DFT results

HSE06 predicts that orthorhombic Cd2 Cu1 Ni1 Zn2 (space group Amm2) has a calculated energy gap of 0.0 eV.